Computed values

compound & symmetry & system & functional & remark & substitution energy [eV] \\
\hline
indium niobium oxide (InNbO$_{4}$) & P2/c & gadolinium dopant on a niobium site, substitution level 1/4 & r²SCAN & doubtful: it includes the strain energy of another functional's geometry & 4.27 \\